Compound & Case & Theory & Remark & IAO-derived net atomic charge q(Hf) in the ground state [e] \\
\hline
layer of (001)-oriented m-HfO$_{2}$ with an amorphous SiO$_{2}$ underlayer & Hf atom (bonded to 6 O at 1.93 to 2.23 Å and 1 H at 2.10 Å; bonded to the added H; 1.3 Å into the monoclinic HfO2 from the interface) at interstitial H (charge -1; 0.5 Å into the amorphous SiO2 from the interface) in a stack & HSE & one small model of the interface & 1.49 \\